Formula; Space group; System; Theory; Total magnetic moment per atom [μ_B/atom]
HfTiV2Se2Te6; P1; on the lattice of HfTiZr2Se2Te6; HISS; 0.3